Formula	System	Theory	Remark	C_Q (e²qQ/h) of ¹⁷O [MHz]
amorphous InGaZnO4 (cooled at 3 K/ps)	O atom (bonded to 3 In and 1 Zn; 3.23 Å from the defect) at interstitial H (charge -1; as H on metal; nearest metals Zn at 1.7 Å, Zn at 1.9 Å, In at 2.2 Å, Ga at 2.7 Å and Ga at 3.1 Å)	HSE06 on r2SCAN geometries	such values missed their lab check; a learned potential made the glass; usually not the lowest form at this charge; includes a lasting rearrangement of the glass	1.77